| Compound | Symmetry | System | Theory | Enthalpy relative to the diamond structure [meV/atom] |
|---|---|---|---|---|
| 4H-Ge | P63/mmc | at 8 GPa | rSCAN | 10.69 |